Computed values

formula, method, remark, activation barrier from the separately adsorbed reactants [eV]
the reaction Rh(CH2CHCH2)* + O* → Rh(CH2CHCH)* + OH* on Rh(100), rev-vdW-DF2, this method missed its lab check, 0.92